Calculated properties

CCSD(T)//PBE0-D3(BJ) run on the gas-phase reaction [Ga(NCO)3]2 → 2 Ga(NCO)3 (remark: not checked against measurements) finished: Δ_dissH(298 K) = 160.3 kJ/mol
PBE0-D3(BJ) run on gas-phase reaction [Al(NMe2)3]2 → 2 Al(NMe2)3 (remark: not checked against measurements) finished: Δ_dissH(298 K) = 200.9 kJ/mol, molar reaction entropy Δ_rS_m at 298 K and 1 bar = 208 J/(mol K)
CCSD(T)//PBE0-D3(BJ) run on gas-phase reaction [Sc(OH)3]2 → 2 Sc(OH)3 (remark: not checked against measurements) finished: Δ_dissH(298 K) = 288.9 kJ/mol
r2SCAN-D4//PBE0-D3(BJ) run on the gas-phase reaction [Zr(SMe)4]2 → 2 Zr(SMe)4 (remark: not checked against measurements) finished: Δ_dissH(298 K) = 168.2 kJ/mol
PBE0-D3(BJ) run on gas-phase reaction [Zn(OH)2]2 → 2 Zn(OH)2 (remark: not checked against measurements) finished: Δ_dissH(298 K) = 143.5 kJ/mol, molar reaction entropy Δ_rS_m at 298 K and 1 bar = 162 J/(mol K)
ωB97M-V//PBE0-D3(BJ) run on gas-phase reaction [BMeCl2]2 → 2 BMeCl2 (remark: not checked against measurements; the dimer is a loose pair) finished: Δ_dissH(298 K) = 12.4 kJ/mol, Δ_rG (298 K, 1 bar) = -29 kJ/mol, Δ_rG (500 K, 1 bar) = -62 kJ/mol, Δ_rG (700 K, 1 bar) = -95 kJ/mol
CCSD(T)//PBE0-D3(BJ) run on gas-phase reaction [AlMeCl2]2 → 2 AlMeCl2 finished: Δ_dissH(298 K) = 125.5 kJ/mol
ωB97M(2)//PBE0-D3(BJ) run on gas-phase reaction [BeCl2]2 → 2 BeCl2 (remark: not checked against measurements) finished: Δ_dissH(298 K) = 102.4 kJ/mol
r2SCAN-D4//PBE0-D3(BJ) run on the gas-phase reaction [B(nPr)3]2 → 2 B(nPr)3 (remark: not checked against measurements; the dimer is a loose pair) finished: Δ_dissH(298 K) = 34.6 kJ/mol
ωB97M(2)//PBE0-D3(BJ) run on gas-phase reaction [Y(OSiMe3)3]2 → 2 Y(OSiMe3)3 (remark: not checked against measurements) finished: Δ_dissH(298 K) = 309.4 kJ/mol
PBE0-D3(BJ) run on gas-phase reaction Ti2Br8 → 2 TiBr4 (remark: not checked against measurements) finished: enthalpy change of dissociation at 298 K = 16.3 kJ/mol, ΔrS at 298 K, 1 bar = 139 J/(mol K)
PBE0-D3(BJ) run on gas-phase reaction [Nb(NMe2)5]2 → 2 Nb(NMe2)5 (remark: not checked against measurements; the dimer is a loose pair) finished: Δ_dissH(298 K) = 28.4 kJ/mol, molar reaction entropy Δ_rS_m at 298 K and 1 bar = 206 J/(mol K)
ωB97M(2)//PBE0-D3(BJ) run on gas-phase reaction [VH4]2 → 2 VH4 (remark: not checked against measurements; a species has a lower, rearranged form) finished: Δ_dissH(298 K) = 300.7 kJ/mol
r2SCAN-D4//PBE0-D3(BJ) run on gas-phase reaction [Cu(OEt)]2 → 2 Cu(OEt) (remark: not checked against measurements) finished: Δ_dissH(298 K) = 243.4 kJ/mol
ωB97M-V//PBE0-D3(BJ) run on gas-phase reaction [Sr(NMe2)2]2 → 2 Sr(NMe2)2 (remark: not checked against measurements) finished: Δ_dissH(298 K) = 262.4 kJ/mol, Δ_rG (298 K, 1 bar) = 209 kJ/mol, Δ_rG (500 K, 1 bar) = 171 kJ/mol, Δ_rG (700 K, 1 bar) = 134 kJ/mol
ωB97M-V//PBE0-D3(BJ) run on gas-phase reaction Al2H2(CH3)4 → 2 AlH(CH3)2 (remark: not checked against measurements) finished: enthalpy change of dissociation at 298 K = 139.2 kJ/mol
r2SCAN-D4//PBE0-D3(BJ) run on gas-phase reaction [LiF]2 → 2 LiF finished: Δ_dissH(298 K) = 254.1 kJ/mol
r2SCAN-D4//PBE0-D3(BJ) run on gas-phase reaction [In(OEt)]2 → 2 In(OEt) (remark: not checked against measurements) finished: Δ_dissH(298 K) = 158.0 kJ/mol
ωB97M-V//PBE0-D3(BJ) run on gas-phase reaction [BMe2(OtBu)]2 → 2 BMe2(OtBu) (remark: not checked against measurements) finished: Δ_dissH(298 K) = 27.1 kJ/mol, Δ_rG (298 K, 1 bar) = -51 kJ/mol, Δ_rG (500 K, 1 bar) = -102 kJ/mol, Δ_rG (700 K, 1 bar) = -151 kJ/mol
ωB97M-V//PBE0-D3(BJ) run on gas-phase reaction [ZnCl(NEt2)]2 → 2 ZnCl(NEt2) (remark: not checked against measurements; unsure, as CCSD(T) disagrees) finished: Δ_dissH(298 K) = 167.0 kJ/mol, Δ_rG (298 K, 1 bar) = 108 kJ/mol, Δ_rG (500 K, 1 bar) = 67 kJ/mol, Δ_rG (700 K, 1 bar) = 26 kJ/mol
ωB97M-V//PBE0-D3(BJ) run on gas-phase reaction [La(NEt2)3]2 → 2 La(NEt2)3 (remark: not checked against measurements) finished: Δ_dissH(298 K) = 213.0 kJ/mol, Δ_rG (298 K, 1 bar) = 146 kJ/mol, Δ_rG (500 K, 1 bar) = 99 kJ/mol, Δ_rG (700 K, 1 bar) = 53 kJ/mol
ωB97M-V//PBE0-D3(BJ) run on gas-phase reaction [AlMe2(OH)]2 → 2 AlMe2(OH) (remark: not checked against measurements) finished: Δ_dissH(298 K) = 228.9 kJ/mol, Δ_rG (298 K, 1 bar) = 166 kJ/mol, Δ_rG (500 K, 1 bar) = 123 kJ/mol, Δ_rG (700 K, 1 bar) = 81 kJ/mol
PBE0-D3(BJ) run on gas-phase reaction [Mg(NCO)2]2 → 2 Mg(NCO)2 (remark: not checked against measurements) finished: Δ_dissH(298 K) = 206.2 kJ/mol, molar reaction entropy Δ_rS_m at 298 K and 1 bar = 154 J/(mol K)
ωB97M(2)//PBE0-D3(BJ) run on gas-phase reaction [Sn(OMe)2]2 → 2 Sn(OMe)2 (remark: not checked against measurements) finished: Δ_dissH(298 K) = 167.8 kJ/mol